{"compound": "KTl", "space_group": "P63/mmc", "method": "r2SCAN + SOC", "remark": "The undoped crystal's own electrons and holes change the coefficient by 10 μV/K or more up to 10²⁰ per cm³ at 300 K, up to 10²⁰ at 600 K and up to 10²⁰ at 900 K, and the second set's often at heavier doping and lower temperature too. Those values, of which some even have their sign reversed, hang on the overlap, and on giving electrons and holes the same relaxation time. r2SCAN can close a real gap. HSE06 gives these bands no gap", "ratio of electrical conductivity to relaxation time at 300 K without doping [×10¹⁸ per Ω m s]": 3.1, "ratio of electrical conductivity to relaxation time at 600 K without doping [×10¹⁸ per Ω m s]": 7.9, "ratio of electrical conductivity to relaxation time at 900 K without doping [×10¹⁸ per Ω m s]": 14}
{"compound": "Rb2GeSe3", "space_group": "C2/m", "method": "r2SCAN + SOC", "ratio of electrical conductivity to relaxation time at 900 K without doping [×10¹⁸ per Ω m s]": 8.7e-05}
{"compound": "YNiBC", "space_group": "P4/nmm", "method": "r2SCAN + SOC", "remark": "The undoped crystal's own electrons and holes change the coefficient by 10 μV/K or more up to 10²¹ per cm³ at 300 K, up to 10²¹ at 600 K and up to 10²¹ at 900 K, and the second set's often at heavier doping and lower temperature too. Those values, of which some even have their sign reversed, hang on the overlap, and on giving electrons and holes the same relaxation time. r2SCAN can close a real gap. HSE06 gives these bands no gap", "intrinsic electrical conductivity in the a direction divided by the relaxation time at 300 K [×10¹⁸ per Ω m s]": 250, "intrinsic electrical conductivity in the a direction divided by the relaxation time at 600 K [×10¹⁸ per Ω m s]": 240, "intrinsic electrical conductivity in the a direction divided by the relaxation time at 900 K [×10¹⁸ per Ω m s]": 250, "σ_cc/τ at zero doping and T = 300 K [×10¹⁸ per Ω m s]": 210, "σ_cc/τ at zero doping and T = 600 K [×10¹⁸ per Ω m s]": 210, "σ_cc/τ at zero doping and T = 900 K [×10¹⁸ per Ω m s]": 200}
{"compound": "Cu2O", "space_group": "Imma", "method": "HSE06 + SOC", "ratio of electrical conductivity to relaxation time at 600 K without doping [×10¹⁸ per Ω m s]": 0.0040, "ratio of electrical conductivity to relaxation time at 900 K without doping [×10¹⁸ per Ω m s]": 0.10}
{"compound": "Zr3Ni3Sb4", "space_group": "I-43d", "method": "HSE06 + SOC", "ratio of electrical conductivity to relaxation time at 300 K without doping [×10¹⁸ per Ω m s]": 0.00010, "ratio of electrical conductivity to relaxation time at 600 K without doping [×10¹⁸ per Ω m s]": 0.055, "ratio of electrical conductivity to relaxation time at 900 K without doping [×10¹⁸ per Ω m s]": 0.53}
{"compound": "tetragonal CsAuBr3 perovskite", "method": "HSE06 + SOC", "ratio of electrical conductivity to relaxation time at 600 K without doping [×10¹⁸ per Ω m s]": 0.018, "ratio of electrical conductivity to relaxation time at 900 K without doping [×10¹⁸ per Ω m s]": 0.29}
{"compound": "Ag3SbSe2S2", "space_group": "C2", "method": "HSE06 + SOC", "ratio of electrical conductivity to relaxation time at 600 K without doping [×10¹⁸ per Ω m s]": 9.9e-05, "ratio of electrical conductivity to relaxation time at 900 K without doping [×10¹⁸ per Ω m s]": 0.0065}
{"compound": "SrCuScSe3", "space_group": "P21/m", "method": "HSE06 + SOC", "σ/τ (undoped, best-conducting axis, 600 K) [×10¹⁸ per Ω m s]": 7.4e-05, "σ/τ (undoped, best-conducting axis, 900 K) [×10¹⁸ per Ω m s]": 0.0074, "relaxation-time-normalized conductivity at 600 K (undoped, second-highest principal value) [×10¹⁸ per Ω m s]": 3.1e-05, "relaxation-time-normalized conductivity at 900 K (undoped, second-highest principal value) [×10¹⁸ per Ω m s]": 0.0031, "undoped conductivity-to-relaxation-time ratio in the third most conductive principal direction at 600 K [×10¹⁸ per Ω m s]": 3.4e-06, "undoped conductivity-to-relaxation-time ratio in the third most conductive principal direction at 900 K [×10¹⁸ per Ω m s]": 0.00032}
{"compound": "AuTe2Cl", "space_group": "Cmcm", "method": "r2SCAN + SOC", "remark": "The undoped crystal's own electrons and holes change the coefficient by 10 μV/K or more up to 10²⁰ per cm³ at 300 K, up to 10²⁰ at 600 K and up to 10²⁰ at 900 K, and the second set's often at heavier doping and lower temperature too. Those values, of which some even have their sign reversed, hang on the overlap, and on giving electrons and holes the same relaxation time. r2SCAN can close a real gap. HSE06 gives these bands no gap", "σ_cc/τ at zero doping and T = 300 K [×10¹⁸ per Ω m s]": 24, "σ_cc/τ at zero doping and T = 600 K [×10¹⁸ per Ω m s]": 28, "σ_cc/τ at zero doping and T = 900 K [×10¹⁸ per Ω m s]": 34}
{"compound": "CsAg3Se2", "space_group": "C2/m", "method": "HSE06 + SOC", "σ/τ (undoped, best-conducting axis, 600 K) [×10¹⁸ per Ω m s]": 0.00071, "σ/τ (undoped, best-conducting axis, 900 K) [×10¹⁸ per Ω m s]": 0.024, "relaxation-time-normalized conductivity at 600 K (undoped, second-highest principal value) [×10¹⁸ per Ω m s]": 0.00049, "relaxation-time-normalized conductivity at 900 K (undoped, second-highest principal value) [×10¹⁸ per Ω m s]": 0.019, "undoped conductivity-to-relaxation-time ratio in the third most conductive principal direction at 600 K [×10¹⁸ per Ω m s]": 0.00044, "undoped conductivity-to-relaxation-time ratio in the third most conductive principal direction at 900 K [×10¹⁸ per Ω m s]": 0.016}
{"compound": "ordered HfSe1.5S1.5", "space_group": "Pm", "method": "HSE06 + SOC", "σ/τ (undoped, best-conducting axis, 600 K) [×10¹⁸ per Ω m s]": 0.00015, "σ/τ (undoped, best-conducting axis, 900 K) [×10¹⁸ per Ω m s]": 0.013, "relaxation-time-normalized conductivity at 600 K (undoped, second-highest principal value) [×10¹⁸ per Ω m s]": 9e-05, "relaxation-time-normalized conductivity at 900 K (undoped, second-highest principal value) [×10¹⁸ per Ω m s]": 0.0095, "undoped conductivity-to-relaxation-time ratio in the third most conductive principal direction at 600 K [×10¹⁸ per Ω m s]": 4.7e-06, "undoped conductivity-to-relaxation-time ratio in the third most conductive principal direction at 900 K [×10¹⁸ per Ω m s]": 0.00031}
{"compound": "Bi5CuS8", "space_group": "C2", "method": "r2SCAN + SOC", "remark": "The undoped crystal's own electrons and holes change the coefficient by 10 μV/K or more up to 10²⁰ per cm³ at 300 K, up to 10²⁰ at 600 K and up to 10²¹ at 900 K, and the second set's often at heavier doping and lower temperature too. Those values, of which some even have their sign reversed, hang on the overlap, and on giving electrons and holes the same relaxation time. r2SCAN can close a real gap. HSE06 gives these bands a gap of 0.32 eV", "undoped conductivity-to-relaxation-time ratio in the third most conductive principal direction at 300 K [×10¹⁸ per Ω m s]": 0.28, "undoped conductivity-to-relaxation-time ratio in the third most conductive principal direction at 600 K [×10¹⁸ per Ω m s]": 0.47, "undoped conductivity-to-relaxation-time ratio in the third most conductive principal direction at 900 K [×10¹⁸ per Ω m s]": 0.63}
{"compound": "Hg2CdTeSe2", "space_group": "Cmc21", "method": "HSE06 + SOC", "ratio of electrical conductivity to relaxation time at 300 K without doping [×10¹⁸ per Ω m s]": 0.0040, "ratio of electrical conductivity to relaxation time at 600 K without doping [×10¹⁸ per Ω m s]": 0.17, "ratio of electrical conductivity to relaxation time at 900 K without doping [×10¹⁸ per Ω m s]": 0.70}
{"compound": "CdInPS", "space_group": "R3m", "method": "r2SCAN + SOC", "intrinsic electrical conductivity in the a direction divided by the relaxation time at 600 K [×10¹⁸ per Ω m s]": 5e-05, "intrinsic electrical conductivity in the a direction divided by the relaxation time at 900 K [×10¹⁸ per Ω m s]": 0.0041, "σ_cc/τ at zero doping and T = 600 K [×10¹⁸ per Ω m s]": 4.1e-05, "σ_cc/τ at zero doping and T = 900 K [×10¹⁸ per Ω m s]": 0.0034}
{"compound": "LuAsSe", "space_group": "Pnma", "method": "r2SCAN + SOC", "remark": "The undoped crystal's own electrons and holes change the coefficient by 10 μV/K or more up to 10¹⁹ per cm³ at 300 K, up to 10²⁰ at 600 K and up to 10²⁰ at 900 K, and the second set's often at heavier doping and lower temperature too. Those values, of which some even have their sign reversed, hang on the gap, and on giving electrons and holes the same relaxation time. r2SCAN usually makes a gap too narrow", "ratio of electrical conductivity to relaxation time at 300 K without doping [×10¹⁸ per Ω m s]": 3.0, "ratio of electrical conductivity to relaxation time at 600 K without doping [×10¹⁸ per Ω m s]": 11, "ratio of electrical conductivity to relaxation time at 900 K without doping [×10¹⁸ per Ω m s]": 23}
{"compound": "AgPSe", "space_group": "Pnma", "method": "r2SCAN + SOC", "remark": "The undoped crystal's own electrons and holes change the coefficient by 10 μV/K or more up to 10²⁰ per cm³ at 300 K, up to 10²⁰ at 600 K and up to 10²¹ at 900 K, and the second set's often at heavier doping and lower temperature too. Those values, of which some even have their sign reversed, hang on the overlap, and on giving electrons and holes the same relaxation time. r2SCAN can close a real gap. HSE06 gives these bands a gap of 0.02 eV", "intrinsic electrical conductivity in the a direction divided by the relaxation time at 300 K [×10¹⁸ per Ω m s]": 4.9, "intrinsic electrical conductivity in the a direction divided by the relaxation time at 600 K [×10¹⁸ per Ω m s]": 5.8, "intrinsic electrical conductivity in the a direction divided by the relaxation time at 900 K [×10¹⁸ per Ω m s]": 6.3, "intrinsic b-axis conductivity normalised by the relaxation time τ at 300 K [×10¹⁸ per Ω m s]": 65, "intrinsic b-axis conductivity normalised by the relaxation time τ at 600 K [×10¹⁸ per Ω m s]": 81, "intrinsic b-axis conductivity normalised by the relaxation time τ at 900 K [×10¹⁸ per Ω m s]": 100}
{"compound": "TiP-type HfP", "space_group": "P63/mmc", "method": "r2SCAN + SOC", "remark": "The undoped crystal's own electrons and holes change the coefficient by 10 μV/K or more up to 10²¹ per cm³ at 300 K, up to 10²¹ at 600 K and up to 10²¹ at 900 K, and the second set's often at heavier doping and lower temperature too. Those values, of which some even have their sign reversed, hang on the overlap, and on giving electrons and holes the same relaxation time. r2SCAN can close a real gap", "ratio of electrical conductivity to relaxation time at 300 K without doping [×10¹⁸ per Ω m s]": 190, "ratio of electrical conductivity to relaxation time at 600 K without doping [×10¹⁸ per Ω m s]": 190, "ratio of electrical conductivity to relaxation time at 900 K without doping [×10¹⁸ per Ω m s]": 200}
{"compound": "KPrTe2", "space_group": "R-3m", "method": "HSE06", "ratio of electrical conductivity to relaxation time at 900 K without doping [×10¹⁸ per Ω m s]": 9.7e-05}
{"compound": "sylvanite AgAuTe4", "method": "HSE06 + SOC", "undoped conductivity-to-relaxation-time ratio in the third most conductive principal direction at 300 K [×10¹⁸ per Ω m s]": 0.18, "undoped conductivity-to-relaxation-time ratio in the third most conductive principal direction at 600 K [×10¹⁸ per Ω m s]": 1.0, "undoped conductivity-to-relaxation-time ratio in the third most conductive principal direction at 900 K [×10¹⁸ per Ω m s]": 3.0}
{"compound": "BeZnGe2As4", "space_group": "I-4", "method": "r2SCAN + SOC", "remark": "The undoped crystal's own electrons and holes change the coefficient by 10 μV/K or more up to 10¹⁸ per cm³ at 900 K, and the second set's often at heavier doping and lower temperature too. Those values hang on the gap, and on giving electrons and holes the same relaxation time. r2SCAN usually makes a gap too narrow. HSE06 gives these bands a gap of 1.20 eV", "intrinsic electrical conductivity in the a direction divided by the relaxation time at 600 K [×10¹⁸ per Ω m s]": 0.0017, "intrinsic electrical conductivity in the a direction divided by the relaxation time at 900 K [×10¹⁸ per Ω m s]": 0.052, "σ_cc/τ at zero doping and T = 600 K [×10¹⁸ per Ω m s]": 0.0014, "σ_cc/τ at zero doping and T = 900 K [×10¹⁸ per Ω m s]": 0.042}
{"compound": "SrIn2", "space_group": "P63/mmc", "method": "r2SCAN + SOC", "remark": "The undoped crystal's own electrons and holes change the coefficient by 10 μV/K or more up to 10²⁰ per cm³ at 300 K, up to 10²⁰ at 600 K and up to 10²⁰ at 900 K, and the second set's often at heavier doping and lower temperature too. Those values, of which some even have their sign reversed, hang on the overlap, and on giving electrons and holes the same relaxation time. r2SCAN can close a real gap. HSE06 gives these bands no gap", "ratio of electrical conductivity to relaxation time at 300 K without doping [×10¹⁸ per Ω m s]": 49, "ratio of electrical conductivity to relaxation time at 600 K without doping [×10¹⁸ per Ω m s]": 51, "ratio of electrical conductivity to relaxation time at 900 K without doping [×10¹⁸ per Ω m s]": 57}
{"compound": "BiInO4", "space_group": "P2/c", "method": "r2SCAN + SOC", "remark": "The undoped crystal's own electrons and holes change the coefficient by 10 μV/K or more up to 10¹⁹ per cm³ at 300 K, up to 10²⁰ at 600 K and up to 10²¹ at 900 K, and the second set's often at heavier doping and lower temperature too. Those values, of which some even have their sign reversed, hang on the gap, and on giving electrons and holes the same relaxation time. r2SCAN usually makes a gap too narrow. HSE06 gives these bands a gap of 1.16 eV", "ratio of electrical conductivity to relaxation time at 300 K without doping [×10¹⁸ per Ω m s]": 0.037, "ratio of electrical conductivity to relaxation time at 600 K without doping [×10¹⁸ per Ω m s]": 1.0, "ratio of electrical conductivity to relaxation time at 900 K without doping [×10¹⁸ per Ω m s]": 3.4}
{"compound": "ordered Mg0.5Cd0.5GeAs2", "space_group": "I-4", "method": "HSE06 + SOC", "ratio of electrical conductivity to relaxation time at 600 K without doping [×10¹⁸ per Ω m s]": 5.6e-05, "ratio of electrical conductivity to relaxation time at 900 K without doping [×10¹⁸ per Ω m s]": 0.0040}
{"compound": "Y3O3S", "space_group": "R-3", "method": "HSE06 + SOC", "ratio of electrical conductivity to relaxation time at 900 K without doping [×10¹⁸ per Ω m s]": 0.0032}
{"compound": "BaAgP", "space_group": "P63/mmc", "method": "HSE06 + SOC", "ratio of electrical conductivity to relaxation time at 600 K without doping [×10¹⁸ per Ω m s]": 0.0056, "ratio of electrical conductivity to relaxation time at 900 K without doping [×10¹⁸ per Ω m s]": 0.12}
{"compound": "IrSiTe", "space_group": "P21/c", "method": "HSE06 + SOC", "σ/τ (undoped, best-conducting axis, 900 K) [×10¹⁸ per Ω m s]": 0.0026, "relaxation-time-normalized conductivity at 900 K (undoped, second-highest principal value) [×10¹⁸ per Ω m s]": 0.0015, "undoped conductivity-to-relaxation-time ratio in the third most conductive principal direction at 900 K [×10¹⁸ per Ω m s]": 0.0012}
{"compound": "AgCuCdSnSe4", "space_group": "I-4", "method": "r2SCAN + SOC", "remark": "The undoped crystal's own electrons and holes change the coefficient by 10 μV/K or more up to 10¹⁹ per cm³ at 300 K, up to 10²⁰ at 600 K and up to 10²⁰ at 900 K, and the second set's often at heavier doping and lower temperature too. Those values, of which some even have their sign reversed, hang on the gap, and on giving electrons and holes the same relaxation time. r2SCAN usually makes a gap too narrow. HSE06 gives these bands a gap of 0.56 eV", "ratio of electrical conductivity to relaxation time at 300 K without doping [×10¹⁸ per Ω m s]": 0.44, "ratio of electrical conductivity to relaxation time at 600 K without doping [×10¹⁸ per Ω m s]": 1.4, "ratio of electrical conductivity to relaxation time at 900 K without doping [×10¹⁸ per Ω m s]": 2.8}
{"compound": "Rh2MoO6", "space_group": "P42/mnm", "method": "HSE06 + SOC", "ratio of electrical conductivity to relaxation time at 600 K without doping [×10¹⁸ per Ω m s]": 0.024, "ratio of electrical conductivity to relaxation time at 900 K without doping [×10¹⁸ per Ω m s]": 0.31}
{"compound": "3R-CuRhO2", "method": "r2SCAN + SOC", "remark": "The undoped crystal's own electrons and holes change the coefficient by 10 μV/K or more up to 10¹⁹ per cm³ at 900 K, and the second set's often at heavier doping and lower temperature too. Those values, of which some even have their sign reversed, hang on the gap, and on giving electrons and holes the same relaxation time. r2SCAN usually makes a gap too narrow. HSE06 gives these bands a gap of 2.26 eV", "intrinsic electrical conductivity in the a direction divided by the relaxation time at 600 K [×10¹⁸ per Ω m s]": 0.0020, "intrinsic electrical conductivity in the a direction divided by the relaxation time at 900 K [×10¹⁸ per Ω m s]": 0.086, "σ_cc/τ at zero doping and T = 600 K [×10¹⁸ per Ω m s]": 0.0018, "σ_cc/τ at zero doping and T = 900 K [×10¹⁸ per Ω m s]": 0.076}
{"compound": "PdGeO4", "space_group": "C2/m", "method": "r2SCAN + SOC", "ratio of electrical conductivity to relaxation time at 900 K without doping [×10¹⁸ per Ω m s]": 0.00020}
{"compound": "Ta3Ga2", "space_group": "P4/mbm", "method": "HSE06 + SOC", "intrinsic electrical conductivity in the a direction divided by the relaxation time at 300 K [×10¹⁸ per Ω m s]": 190, "intrinsic electrical conductivity in the a direction divided by the relaxation time at 600 K [×10¹⁸ per Ω m s]": 190, "intrinsic electrical conductivity in the a direction divided by the relaxation time at 900 K [×10¹⁸ per Ω m s]": 190, "σ_cc/τ at zero doping and T = 300 K [×10¹⁸ per Ω m s]": 540, "σ_cc/τ at zero doping and T = 600 K [×10¹⁸ per Ω m s]": 530, "σ_cc/τ at zero doping and T = 900 K [×10¹⁸ per Ω m s]": 520}
{"compound": "Sr2MgAsP", "space_group": "Cmc21", "method": "r2SCAN + SOC", "ratio of electrical conductivity to relaxation time at 900 K without doping [×10¹⁸ per Ω m s]": 0.00053}